{"compound": "CF₂ adsorbate on the clean (0001) surface of rhenium", "system": "coverage 0.95 per nm², reacted: split into CF (on Re) and F (on Re), 1 C-F bond opened", "method": "vdW-DF2", "remark": "the same calculation in r2SCAN+rVV10 missed its lab check; other products may be lower", "reactive adsorption energy from the gas (negative if exothermic) [eV]": -3.35}
{"compound": "otherwise clean AlAs(110)", "system": "reaction SiH3* → SiH2* + H* (decomposition of an adsorbed fragment; the group's H moves to a surface Al atom that is two bonds from its site, and its Si atom bonds to a surface As atom that is three or more bonds from its site) at two bonded surface atoms (Al-SiH3 and As-H), simulation cell of area 1.36 nm²", "method": "rev-vdW-DF2//r2SCAN+rVV10", "remark": "not checked against measurements", "reaction energy [eV]": 0.02, "reaction energy (to the product, at the best site found) [eV]": -0.14}
{"compound": "Bi_i in amorphous La₂O₃", "system": "q = +2 e, Fermi level in mid-gap, arithmetic mean over the global-minimum sites of the cells", "method": "HSE06 on r2SCAN geometries", "remark": "not checked against measurements; a learned potential made the glass; an electronic state is unsure; the glass settled further in some cells; this method may prefer other sites", "incorporation energy relative to an isolated Bi atom [eV]": -1.89}
{"compound": "a free-standing (001) film of 6 cation layers cut from monoclinic (P21/c) ZrO2", "system": "2×1 cell, bare, doped with 2 Al for Zr and 1 O vacancy per 54 Å² cell, dopants in the outermost cation layer", "method": "one-shot HSE06 on r2SCAN+rVV10 orbitals and geometries", "remark": "the same calculation in r2SCAN+rVV10 missed its lab check; the doped film is only metastable with the dopants in the middle", "segregation energy E_seg relative to the slab centre (negative = favourable) [eV per Al]": -0.667}
{"compound": "gaseous TiBr2", "system": "name: titanium dibromide", "method": "binary-encounter-Bethe (BEB) theory on G0W0 levels//ωB97X-D3(BJ)", "remark": "not checked against measurements", "total EI cross section (70 eV) [Å²]": 12.6, "total EI cross section (100 eV) [Å²]": 11.8, "total EI cross section (200 eV) [Å²]": 9.00, "total EI cross section (500 eV) [Å²]": 5.14, "total EI cross section (1000 eV) [Å²]": 3.08}
{"compound": "antipolar orthorhombic (Pbca) ZrO2 with Ca on 6.25% of the cation sites and Ta on 12.5% of the cation sites", "system": "stress-free, one quasi-random Zr26Ta4Ca2O64 cell", "method": "r2SCAN meta-GGA", "remark": "not checked against measurements", "shortest lattice parameter of the pseudocubic cell [angstrom]": 5.040, "middle pseudocubic lattice parameter [angstrom]": 5.098, "longest pseudocubic lattice parameter [angstrom]": 5.264}
{"compound": "the aqueous cleavage of the Si-N bond of Si(OSiH3)(NH2)2-NHSiH3 (a cluster model of silicon oxynitride) by OH⁻ with N(CH3)4⁺", "system": "3 further explicit waters, etchant at 1 mol/L, its parts already together, associative path", "method": "ωB97M-V/SMD//B3LYP-D4", "remark": "this method missed its lab check; the change with temperature is unreliable; probably overstates the barrier, as another protonated group would leave first; ωB97M-V's Si-N barriers are far below those from measured etch rates", "Gibbs free energy barrier at 80 °C (largest rise from the reactants or any preceding minimum, including off-path minima) [kJ mol⁻¹]": 61.9, "lg(k/s⁻¹) per bond from Eyring theory at 80 °C and c(preassociated etchant) = 1 mol/L": 3.7}
{"compound": "inward diffusion of H at the TiN(100) surface", "system": "1.4 H atoms/nm², from its most stable site up to 2.15 Å deep to that 2.15 to 4.3 Å deep, no tunneling", "method": "r2SCAN+rVV10 + harmonic transition-state theory on rescaled rev-vdW-DF2 geometries and vibrations", "remark": "not checked against measurements", "base-10 logarithm of the rate constant in s⁻¹ at 200 °C": 2.1, "base-10 logarithm of the rate constant in s⁻¹ at 300 °C": 4.0, "base-10 logarithm of the rate constant in s⁻¹ at 400 °C": 5.4}
{"compound": "monoclinic hafnium oxide", "space_group": "P2₁/c, #14", "system": "complex of a Sc-on-Hf substitution and Cu at an interstitial site, charge +1, spin 1/2, about C1 symmetry, nucleus: Sc with 7 O at 2.05 to 2.33 Å and 1 Cu at 2.51 Å, part of the defect, 2.51 Å from the atom with the most spin", "method": "HSE06 hybrid DFT", "remark": "transition-metal guests' couplings missed their lab check", "⁴⁵Sc HFC principal component Aii (smallest by absolute value) [MHz]": -4.36, "⁴⁵Sc A-tensor principal component of intermediate magnitude [MHz]": -5.24, "principal ⁴⁵Sc hyperfine coupling constant (largest in magnitude) [MHz]": -5.46, "⁴⁵Sc contact hyperfine coupling due to core spin polarization [MHz]": 0.52}
{"compound": "initially unpassivated GaAs(110) with bromine adsorbed to an areal density of 11.8 atoms/nm²", "system": "cell area 1.35 nm²", "method": "HSE06//r2SCAN+rVV10", "remark": "a rebuilt layer, which a real surface needn't reach; r2SCAN+rVV10 missed its lab check on level shifts", "vacuum-referenced VBM of the slab's upper half [eV]": -6.63, "LUMO level of the upper half of the slab relative to vacuum [eV]": -4.28}
{"compound": "the gas-phase protolysis MoI4 + (CH3)2NNH2 → Mo(CH3N(CH3)NH)I3 + HI", "method": "r2SCAN-D4//ωB97X-D3(BJ)", "remark": "the same calculation in ωB97M-V missed its lab check on transition metals' reaction enthalpies", "298 K reaction enthalpy [kJ mol⁻¹]": -1.8}
{"compound": "amorphous Ga-Zn oxide (Ga:Zn = 1:5)", "system": "O atom (bonded to 1 Ga and 3 Zn; to 1 Ga and 2 Zn without the defect; 3.48 Å from the defect) at interstitial H (charge +1; as a hydroxyl; nearest metals Zn at 2.4 Å, Zn at 2.5 Å, Zn at 2.6 Å, Zn at 2.6 Å and Ga at 2.8 Å)", "method": "LAK on r2SCAN geometries", "remark": "such values missed their lab check; a learned potential made the glass", "¹⁷O quadrupolar coupling constant C_Q [MHz]": -1.44}
{"compound": "wurtzite beryllium oxide", "space_group": "P6₃mc, #186", "system": "diffusion of Be-site Ni via Be vacancies, path: the lowest for long-range travel within one plane, charge -2", "method": "DFT (PBEsol)", "remark": "not checked against measurements", "migration barrier [eV]": 1.64}
{"compound": "amorphous In-Ga-Zn oxide (In:Ga:Zn = 2:1:3)", "system": "O atom (bonded to 1 Ga and 3 Zn; 3.15 Å from the defect) at interstitial H (charge +1; as a hydroxyl; nearest metals In at 2.7 Å, In at 2.8 Å, Zn at 2.8 Å, Zn at 2.8 Å and Ga at 3.1 Å)", "method": "r2SCAN meta-GGA", "remark": "such values missed their lab check; a learned potential made the glass; includes a lasting rearrangement of the glass", "¹⁷O quadrupolar coupling constant C_Q [MHz]": 3.46, "asymmetry ηQ of the quadrupole coupling tensor": 0.81}
{"compound": "dinickel silicide (Ni₂Si)", "space_group": "Pnma, #62", "system": "freestanding 1.75-nm-thick (001)-oriented thin film, 30-atomic-layer slab, Ni-terminated on both sides, unrelaxed spacing of 0.64 Å to the subsurface Si layer, T = 300 K, transport along [010], projected onto atomic spheres", "method": "r2SCAN meta-GGA", "fraction of the ballistic conductance carried by layer 1 from the top (Ni) [%]": 5.6, "fraction of the ballistic conductance carried by layer 2 from the top (Si) [%]": 0.9, "fraction of the ballistic conductance carried by layer 3 from the top (Ni) [%]": 4.8, "fraction of the ballistic conductance carried by layer 4 from the top (Ni) [%]": 4.2, "fraction of the ballistic conductance carried by layer 5 from the top (Si) [%]": 0.7, "fraction of the ballistic conductance carried by layer 6 from the top (Ni) [%]": 3.8}
{"compound": "α-quartz silica", "space_group": "P3₂21, #154", "system": "complex of an Al-on-Si substitution and a Sn-on-Si substitution, charge state 0, C1 symmetry", "method": "r2SCAN meta-GGA", "mean separation of the defect's aluminum atom from 3 neighbouring oxygen atoms [angstrom]": 1.719, "total spin moment m_spin [μB]": 1}
{"compound": "Ga₂O₃ in the amorphous state", "system": "O atom (bonded to 3 Ga at 1.85 to 2.09 Å), defect-free, melt-quenched sample 6", "method": "LAK on r2SCAN geometries", "remark": "such values missed their lab check; a learned potential made the glass", "¹⁷O quadrupolar coupling constant C_Q [MHz]": 5.50}
{"compound": "solid Mn(C5H5)(C3H2F2)(CO)2 (C3H2F2 has SMILES C=C=C(F)F)", "system": "crystalline molecular solid, P1̄ symmetry, primitive-cell Z = 2", "method": "PBE0-D4//rev-vdW-DF2", "remark": "the same calculation in rev-vdW-DF2 missed its lab check on differences between like compounds; melting and decomposition are ignored; this method overstates metal-organics' vapor pressures, on average over tenfold", "common logarithm of the equilibrium vapor pressure in Pa at 0 °C": 1.5, "common logarithm of the equilibrium vapor pressure in Pa at 25 °C": 2.7, "common logarithm of the equilibrium vapor pressure in Pa at 50 °C": 3.8, "common logarithm of the equilibrium vapor pressure in Pa at 100 °C": 5.4, "temperature at which the vapour pressure of the solid reaches 1 Torr [K]": 285}
{"compound": "bare Ge(100), with buckled dimers (p(2×2))", "system": "F atom (bonded to W, and to Ge of the surface) of intact adsorbed WF6, coverage 0.78 per nm²", "method": "r2SCAN+rVV10", "remark": "partly dissociated, with a bond stretched by over 18%", "bonded F–W distance [angstrom]": 2.24, "adsorbate–surface F–Ge bond length [angstrom]": 1.90, "vertical offset Δz from the highest non-H atom of the pre-adsorption surface [angstrom]": 1.2}
{"compound": "freestanding (111)-oriented cubic Fm-3m ZrO₂ thin film with a thickness of 5 cation layers", "system": "2 O per face in a 45 Å² surface unit cell, each replaced with 2 F", "method": "r2SCAN+rVV10", "remark": "not checked against measurements", "energy of the uncleaved crystal above the bulk monoclinic phase (space group P21/c) [meV per cation]": 138.1}
{"compound": "polar orthorhombic (Pca21) Hf0.5Zr0.5O2 with La on 12.5% of the cation sites, Ti on 6.25% of the cation sites and compensating vacancies on 3.12% of the O sites", "system": "stress-free, one quasi-random Hf13Zr13La4Ti2O62 cell, single domain, axis 1 the long one and 3 along the polarization as counted from fluorite", "method": "HSE06 hybrid DFT", "remark": "not checked against measurements", "C11 [GPa]": 282, "C22 [GPa]": 345, "C33 [GPa]": 346, "C23 [GPa]": 121, "C13 [GPa]": 87, "C12 [GPa]": 119}
{"compound": "single Pt adatom on Au(111) with both in-plane lattice constants reduced by 1.5%", "method": "DFT (PBEsol)", "remark": "not checked against measurements", "hopping barrier along the easiest diffusion direction [eV]": 0.137}
{"compound": "HZO (HfZrO₄)", "space_group": "Pc, #7", "system": "complex of a C-on-O substitution and a Sr-on-Hf substitution, polar orthorhombic phase, Hf and Zr in alternate (001) planes, charge 0, on the O site with 2 Zr at 2.04 to 2.16 Å and 1 Hf at 2.13 Å, atom: Zr with 6 O at 2.03 to 2.29 Å and 1 C at 2.12 Å, 2.1 Å from the defect", "method": "r2SCAN ΔSCF", "remark": "such values missed their lab check, which had only other elements", "Zr 3d core-level binding energy shift from the defect-free crystal [eV]": -1.16, "Zr 3d initial-state CLS vs. defect-free bulk [eV]": -0.95, "ΔEB(Zr 3d) due to final-state effects (vs. the pristine host) [eV]": -0.21}
{"compound": "non-crystalline In–Ga–Zn oxide with [In]:[Ga]:[Zn] = 1:3:2", "system": "O atom (bonded to 2 Ga and 1 Zn; 3.95 Å from the defect) at an O vacancy with one H 3.8 Å away (charge -1; as H on metal; the missing O was bonded to 3 Ga; the metals nearest to the vacant site are Ga at 1.4 Å, In at 2.1 Å, Zn at 2.4 Å, Ga at 3.3 Å and Ga at 3.4 Å)", "method": "r2SCAN meta-GGA", "remark": "such values missed their lab check; a learned potential made the glass; metals trap two of the electrons, and in HSE06 such forms are almost never as stable as charge +1", "¹⁷O quadrupolar coupling constant C_Q [MHz]": 4.80, "asymmetry ηQ of the quadrupole coupling tensor": 0.54}